Calculated properties

DFT-r2SCAN run on LaFe3Al9 (space group C2/m, monoclinic) finished: states at the Fermi level per eV per atom of its element (La 5d) = 0.46, states at the Fermi level per eV per atom of its element (La 4f) = 0.086, states at the Fermi level per eV per atom of its element (Fe 3d) = 0.66, states at the Fermi level per eV per atom of its element (Al 3p) = 0.16
DFT-r2SCAN run on GaSn4 (space group C2/m) finished: interband ε2 (3 eV) = 7.6, interband ε2 (5 eV) = 1.9
DFT-r2SCAN run on SrYPd2Ga2 (space group P-3m1, trigonal) finished: field gradient Vzz (Sr) = -5.13 ×10²¹ V/m², field gradient's asymmetry (Sr) = 0.00, quadrupole coupling size (Sr) = 37.8 MHz, highest NQR line (Sr) = 6.30 MHz, field gradient Vzz (Y) = -1.22 ×10²¹ V/m², field gradient's asymmetry (Y) = 0.00
DFT-r2SCAN run on BaH4I2O10·2H2O (space group C2/c) finished: shear modulus = 17.8 GPa, Young's modulus = 46.9 GPa, Poisson ratio = 0.32, density = 4.09 g/cm³, hydrostatic bulk modulus = 42.9 GPa, universal anisotropy index = 2.3
r2SCAN+rVV10 run on KZnAs (space group P-6m2) finished: electron density of states mass = 0.11 m_e, effective density of conduction states at 300 K = 9.6e+17 per cm³, distance to the next conduction band = 1.68 eV, hole mass = 0.41 m_e, hole density of states mass = 1.2 m_e, effective density of valence states at 300 K = 3.4e+19 per cm³
DFT-r2SCAN run on Sc3TiCo8 (space group R3m) finished: formation energy = -0.3 eV per atom
r2SCAN+rVV10 shifted to the HSE06 gap run on Cs2PbNb6Cl18 (space group R-3) finished: calculated onset above band gap = 0.04 eV, onset of direct absorption at 10 per μm = 1.63 eV, direct absorption at 589 nm = 0.00 per μm, efficiency of an ideal solar cell 0.5 μm thick by direct absorption = 15.7 %
DFT-r2SCAN run on Ni5Si3 (space group I4cm, tetragonal) finished: interband ε2 (3 eV) = 9.8, interband ε2 (5 eV) = 9.3
DFT-r2SCAN run on TiNbAlN (space group P-6m2) finished: formation energy = -1.1 eV per atom
DFT-r2SCAN run on Sc12HfIn3 (space group P4/mmm, tetragonal) finished: site moments (Hf) = 0.18 μB
DFT-r2SCAN run on ZnSc4Se3 (space group Cmmm, orthorhombic) finished: resistivity times mean free path along worst axis = 33.8 ×10⁻¹⁶ Ω m²
DFT-r2SCAN run on Cs3Gd(PO4)2 (space group P21, monoclinic) finished: Curie Weiss temperature = -0.26 K
DFT-r2SCAN run on SrCa4Al5Sn (space group P-6m2, hexagonal) finished: field gradient Vzz (Sr) = -2.68 ×10²¹ V/m², field gradient's asymmetry (Sr) = 0.00, quadrupole coupling size (Sr) = 19.8 MHz, highest NQR line (Sr) = 3.30 MHz, field gradient Vzz (Sn) = 8.04 ×10²¹ V/m², field gradient's asymmetry (Sn) = 0.00
DFT-r2SCAN run on SrAg2HfF8 (space group Pmmm, orthorhombic) finished: shear modulus = 23.4 GPa, Young's modulus = 63.4 GPa, Poisson ratio = 0.36, density = 6.03 g/cm³, hydrostatic bulk modulus = 72.8 GPa, universal anisotropy index = 0.84
DFT-r2SCAN run on Rb2RuO2F4 (space group C2/m) finished: field gradient Vzz (F) = 15.9 ×10²¹ V/m², field gradient's asymmetry (F) = 0.12
DFT-r2SCAN run on Mg2Zr4Ti (space group Cmmm, orthorhombic) finished: mean Bader charge (Mg) = 0.37 e, mean Bader charge (Zr) = -0.19 e, mean Bader charge (Ti) = 0.01 e
DFT-r2SCAN run on ZrIrBi (space group F-43m, cubic), Ir-193 Mossbauer data finished: isomer shift against Ir metal (Ir) = 0.26 mm/s, quadrupole splitting (Ir) = 0.00 mm/s
r2SCAN+rVV10 run on Hg3TiO2F6 (space group R-3m, rhombohedral) finished: electrons per atom (filled shells, Hg 5d) = 9.8, band centre from the valence band top (filled shells, Hg 5d) = -4.99 eV, electrons per atom (filled shells, Ti 3d) = 1.8, band centre from the valence band top (filled shells, Ti 3d) = -5.43 eV, electrons per atom (filled shells, O 2p) = 5.1, band centre from the valence band top (filled shells, O 2p) = -2.54 eV
DFT-r2SCAN run on Mn4NiIrAl2 (space group P-4m2, tetragonal) finished: interband ε2 (3 eV) = 15, interband ε2 (5 eV) = 8.0
DFT-r2SCAN run on Ti3ZnC2 MAX phase finished: formation energy = -0.8 eV per atom
DFT-r2SCAN run on trigonal sodium uranyl tricarbonate finished: electrons per atom (filled shells, O 2p) = 4.7, band centre from the valence band top (filled shells, O 2p) = -2.47 eV
r2SCAN+rVV10 run on CsPuSnTe3 (space group P21/m, monoclinic) finished: electron density of states mass = 12 m_e, effective density of conduction states at 300 K = 1e+21 per cm³, distance to the next conduction band of its spin = 0.00 eV, distance to the conduction bottom of the other spin = 0.32 eV, hole mass = 2.3 m_e, hole density of states mass = 2.1 m_e
r2SCAN+rVV10 shifted to the HSE06 gap run on BN2S2OF7 (space group P21/m, monoclinic) finished: refractive index at 589 nm (along b) = 1.45, refractive index at 589 nm (at 13° from c) = 1.53, refractive index at 589 nm (at 32° from a) = 1.59
DFT-r2SCAN run on Na5Tb4Si4O16F (space group I-4, tetragonal) finished: volume = 12 Å³ per atom
DFT-r2SCAN run on Ca3Rh2As3 (space group Cmcm, orthorhombic) finished: mean Bader basin volume (Ca) = 13.7 Å³, mean Bader basin volume (Rh) = 22.7 Å³, mean Bader basin volume (As) = 25.6 Å³
r2SCAN+U+rVV10 run on MoF4 (molybdenum tetrafluoride) (space group P1, triclinic) finished: bulk modulus = 45 GPa
DFT-r2SCAN run on Y2NiCu (space group P21/m, monoclinic) finished: interband ε2 (0.5 eV) = 52, interband ε2 (0.75 eV) = 52, interband ε2 (1 eV) = 34, interband ε2 (1.25 eV) = 28, interband ε2 (1.5 eV) = 21, interband ε2 (2 eV) = 17
r2SCAN+rVV10 run on Tl3ErTm2Te6 (space group C2/m, monoclinic) finished: electron mass (along a) = 0.37 m_e, electron mass (along b) = 0.37 m_e, electron mass (normal to the ab plane) = 3.1 m_e
DFT-r2SCAN run on Hf2Zr2C3 (space group C2/m, monoclinic) finished: elastic constant (C46) = 3.3 GPa
r2SCAN+rVV10 run on Y5Te5Se2 (space group C2/m, monoclinic) finished: interband ε2 (3 eV) = 7.5, interband ε2 (5 eV) = 9.5
r2SCAN+rVV10 run on C3F4 (space group Pbcn, orthorhombic) finished: distance to the next valence band = 0.00 eV
DFT-r2SCAN run on ordered Y3AsTe0.5S1.5 (space group C2/m, monoclinic) finished: reflectance (450 nm) = 21 %, reflectance (550 nm) = 17 %, reflectance (633 nm) = 19 %, reflectance (650 nm) = 26 %